DFT results

With r²SCAN+rVV10, we obtain for a rhenium(10-10) [P6<sub>3</sub>/mmc]/bismuth phosphate (0001) [P3<sub>1</sub>21] junction a d<sub>min</sub> (film–substrate) of 2.00 Å and an interface dipole of -0.129 eV. Calculations on ThTiGe3 (P63/mmc) with r²SCAN yield an average volume per atom of 19.8 A^3/atom. Calculations on P63/mmc NiSb(10-11) on R3m MoS2(0001) with r²SCAN+rVV10 with HSE06 band edges (remark: this method failed a lab check: a barrier's change between two metals on one substrate) yield an electron Schottky barrier of 0.591 eV and a hole Schottky barrier of 0.819 eV. With r²SCAN+rVV10 with HSE06 band edges, we obtain for carbon(0001) [P6<sub>3</sub>/mmc] on a cadmium sulfide (111)A [F-43m] substrate, lattice match 2 (remark: this method failed a lab check: a barrier's change between two metals on one substrate) an electron Schottky barrier of 0.696 eV and a hole Schottky barrier of 1.41 eV. Calculations on TiNi<sub>6</sub>Cu (No. 123) with r²SCAN yield a shear modulus of 93 GPa and a Young's modulus of elasticity of 244 GPa. With r²SCAN+rVV10, we obtain for a tungsten(110) [Im-3m]/boron subphosphide (01-12) [R-3m] junction (remark: this method failed a lab check: work of separation) a work of separation of 4.13 J m-2. With r²SCAN+rVV10, we obtain for a MgO<sub>2</sub>H<sub>2</sub>(0001) [P-3m1]/copper indium sulfide (101) [I-42d] junction a work of separation of 0.202 J m-2, a d<sub>min</sub> (film–substrate) of 2.52 Å and an interface dipole of -0.209 eV. Calculations on a Re<sub>3</sub>Zr gate on amorphous hafnium oxide with r²SCAN (remark: a learned potential made the glass; this method failed a lab check: effective work function on HfO₂) yield an effective metal work function of 3.72 eV. Calculations on YOI on ZrSe2 with HSE06 with r²SCAN's spin-orbit shift yield a calculated band gap E<sub>g</sub> of ZrSe<sub>2</sub> of 1.08 eV and a calculated band gap E<sub>g</sub> of YOI of 4.44 eV. Calculations on P6/mmm ZrB2(11-20) on P4mm BaTiO3(100) with r²SCAN+rVV10 (remark: this method failed a lab check: work of separation) yield a work of separation of 2.24 J m-2. With r²SCAN, we obtain for Ni3FeS4 (P-43m) an average volume per atom of 17.1 A^3/atom. Calculations on the (10-10) face of Hf<sub>4</sub>GaC<sub>2</sub> (No. 194) with r²SCAN yield a work function Φ of 3.56 eV.